Simulation summary

interstitial H2O (molecular or as 2 OH) in a-In-Ga-Zn-O with In:Ga:Zn = 2:1:2, at a site beside a void where it rests at charge 0 as a whole molecule, with O bonded to Zn at 2.07 Å, Fermi level at the conduction band minimum, against water vapour; r²SCAN (remark: a learned potential made the glass; not checked against measurements, and a related check on crystals missed; without dispersion; one site in one model); formation energy in charge state 0: -0.51 eV
CH₃O on Mo(110) with 10.7 preadsorbed F atoms per nm², cell cross-section 1.12 nm^2; r2SCAN+rVV10//rev-vdW-DF2 (remark: the same calculation in rev-vdW-DF2 missed its lab check on clean surfaces; the layer has a lower arrangement that the search missed); formation energy w.r.t. CH₄(g) + H₂O(g) + H₂(g): -0.55 eV; E_ads − E_ads(clean surface), positive if weaker: 0.02 eV
an O vacancy in amorphous Ga-Zn oxide (Ga:Zn = 5:1), mean over sites, Fermi level at the conduction band minimum, against ½O2; HSE06 (relaxed in HSE06) (remark: a learned potential made the glass; not checked against measurements); formation energy in charge state +2: 4.87 eV; formation energy in charge state 0: 3.80 eV
CCHCHCHCC adsorbed on the Si-terminated TiSi(210) surface (b < c < a); optB88-vdW//rev-vdW-DF2 (remark: the same calculation in rev-vdW-DF2 missed its lab check); formation energy relative to CH₄(g) and H₂(g): 7.33 eV
CHCHCCH adsorbed on the Rh(211) surface; optB88-vdW//rev-vdW-DF2 (remark: the same calculation in rev-vdW-DF2 missed its lab check); formation energy relative to CH₄(g) and H₂(g): 3.68 eV
AlCl₂ adsorbed on the Ir(111) surface; RPBE//rev-vdW-DF2 (remark: the same calculation in rev-vdW-DF2 missed its lab check); E_f [reference phases: Al(s), HCl(g), H₂(g)]: -3.31 eV
Cl on O's site in amorphous In-Ga-Zn oxide (In:Ga:Zn = 1:1:2), at an O site originally bonded to In at 2.04 Å, Zn at 2.07 Å, Zn at 2.10 Å, In at 2.17 Å, Fermi level at the conduction band minimum, against ½Cl2 and ½O2; r²SCAN (remark: a learned potential made the glass; not checked against measurements; one site in one model; includes a lasting rearrangement of the glass); formation energy in charge state +1: 0.50 eV
Si-terminated PtSi(011) slab (axes b < a < c) carrying adsorbed CH₃C(O)CHC(CH₂)O; r2SCAN+rVV10//rev-vdW-DF2 (remark: the same calculation in rev-vdW-DF2 missed its lab check); formation energy w.r.t. CH₄(g) + H₂O(g) + H₂(g): 3.70 eV
CHCCHCCH on the mixed aluminum/iridium-terminated IrAl (110) surface; rev-vdW-DF2 (remark: this method missed its lab check); formation energy relative to CH₄(g) and H₂(g): 6.26 eV
cyclo[CCHCHCHCHCH] ring adsorbed on the Si-terminated TiSi₂(111) surface (C54 structure); optB88-vdW//rev-vdW-DF2 (remark: the same calculation in rev-vdW-DF2 missed its lab check); formation energy relative to CH₄(g) and H₂(g): 6.03 eV
(N₂)_i in amorphous In–Ga–Zn–O (In:Ga:Zn = 2:3:1), averaged over sites adjacent to voids, E_F at the CBM, relative to N₂ gas; HSE06 (remark: a learned potential made the glass; not checked against measurements; without dispersion); formation energy in charge state 0: 1.31 eV
CH₃CH(CH₃)NCHC* on Si-terminated NiSi₂(111); rev-vdW-DF2 (remark: this method missed its lab check); formation energy w.r.t. CH₄(g) + NH₃(g) + H₂(g): 4.61 eV